DFT results

crystal & space group & functional & result \\
\hline
Rh5Pt4 & I4/mmm & r2SCAN & local magnetic moment on Pt 0.19 μB \\
AmO2 & Fm-3m & r2SCAN & local magnetic moment on Am 4.87 μB; local magnetic moment on O -0.18 μB \\
Hf2Rh3Pd3 & Pmmm & r2SCAN & local magnetic moment on Hf -0.03 μB \\
Li4MnBr6F & F-43m & r2SCAN+U+rVV10 & local magnetic moment on Mn 4.16 μB; local magnetic moment on Br -0.05 μB \\
ordered Hf0.25Zr0.75Co & Pmmm & r2SCAN & local magnetic moment on Hf -0.20 μB \\
Y3Rh & Cmcm & r2SCAN & local magnetic moment on Rh 0.05 μB \\
RhPd6Pt & P4/mmm & r2SCAN & local magnetic moment on Rh 1.27 μB; local magnetic moment on Pt 0.33 μB \\
PuOs4P12 & Im-3 & r2SCAN & local magnetic moment on Pu 4.76 μB; local magnetic moment on Os -0.08 μB \\